DFT results

Crystal  Space group  System  Theory  Remark  Result
CaBe2Ge2  P4/nmm, #129  -  MS2  doubtful: it includes the strain energy of another functional's geometry  enthalpy of formation -0.29 eV atom⁻¹
ordered Mg0.25Cd0.25Zn0.5S(11-20) slab  P3m1, #156  6.0 Å thick layer  PBE  -  E_surf 0.41 J m-2